Simulation summary

1. amorphous ternary oxide containing indium and gallium in a mole ratio of 1 to 2, O atom (bonded to 1 In and 2 Ga; 3.96 Å from the defect) at an O vacancy holding one H (charge +1; as H on metal; the missing O was bonded to 2 In and 2 Ga; nearest metals Ga at 1.9 Å, In at 2.1 Å, In at 2.3 Å, Ga at 2.5 Å and Ga at 3.7 Å): r²SCAN (remark: not checked against measurements; a learned potential made the glass; the structure isn't a minimum in HSE06; without the cell's charged background, about 0.2 eV higher per unit of positive charge; with the core hole its sign may differ) ΔEB(O 1s, initial state) with respect to the pristine-film O average 0.05 eV, initial-state chemical shift of the O 1s XPS binding energy from the same atom's defect-free value 0.43 eV
2. amorphous ternary oxide containing indium and zinc in a mole ratio of 2 to 1, O atom (bonded to 2 In and 1 Zn; 3.63 Å from the defect) at an O vacancy holding one H (charge -1; as H on metal; the missing O was bonded to 3 In; nearest metals In at 1.7 Å, In at 2.3 Å, In at 2.5 Å, In at 3.0 Å and In at 3.0 Å): r²SCAN (remark: not checked against measurements; a learned potential made the glass; the structure isn't a minimum in HSE06; it may ionize in a larger cell; metals trap two of the electrons, and in HSE06 such forms are almost never as stable as charge +1; without the cell's charged background, about 0.2 eV higher per unit of positive charge; with the core hole its sign may differ) ΔEB(O 1s, initial state) with respect to the pristine-film O average -0.04 eV, initial-state chemical shift of the O 1s XPS binding energy from the same atom's defect-free value 0.02 eV
3. amorphous ternary oxide containing indium and gallium in a mole ratio of 2 to 1, O atom (bonded to 2 In and 1 Ga; 3.49 Å from the defect) at an O vacancy with one H 2.6 Å away (charge -1; as H on metal; the missing O was bonded to 2 In and 1 Ga; the metals nearest to the vacant site are In at 1.4 Å, In at 1.9 Å, Ga at 2.2 Å, In at 3.4 Å and In at 3.4 Å): r²SCAN (remark: not checked against measurements; a learned potential made the glass; metals trap two of the electrons, and in HSE06 such forms are almost never as stable as charge +1; without the cell's charged background, about 0.2 eV higher per unit of positive charge; with the core hole its sign may differ) ΔEB(O 1s, initial state) with respect to the pristine-film O average 0.17 eV, initial-state chemical shift of the O 1s XPS binding energy from the same atom's defect-free value 0.11 eV
4. amorphous ternary oxide containing gallium and zinc in a mole ratio of 2 to 1, O atom (bonded to 2 Ga and 1 Zn; 2.80 Å from the defect) at an O vacancy holding one H (charge -1; as H on metal; the missing O was bonded to 3 Ga; nearest metals Ga at 1.5 Å, Ga at 2.0 Å, Zn at 2.7 Å, Ga at 2.8 Å and Zn at 3.4 Å): r²SCAN (remark: not checked against measurements; a learned potential made the glass; metals trap two of the electrons; without the cell's charged background, about 0.2 eV higher per unit of positive charge; with the core hole its sign may differ) ΔEB(O 1s, initial state) with respect to the pristine-film O average 0.00 eV, initial-state chemical shift of the O 1s XPS binding energy from the same atom's defect-free value -0.02 eV
5. amorphous ternary oxide containing indium and gallium in a mole ratio of 1 to 5, O atom (bonded to 3 Ga; 2.53 Å from the defect) at an O vacancy holding two H (charge 0; as two H on metals; the missing O was bonded to 3 Ga; nearest metals Ga at 2.0 Å, Ga at 2.1 Å, Ga at 2.5 Å, Ga at 3.4 Å and In at 3.5 Å): r²SCAN (remark: not checked against measurements; a learned potential made the glass; with the core hole its sign may differ) ΔEB(O 1s, initial state) with respect to the pristine-film O average 0.13 eV, initial-state chemical shift of the O 1s XPS binding energy from the same atom's defect-free value -0.02 eV